Computed values

glassy Ge9As24Sb21Se46; r2SCAN+rVV10 (remark: a learned potential made the glass; this method failed its lab check; its conductivities tend to be low); thermal conductivity at 600 K from Allen-Feldman theory 0.147 W/(m·K)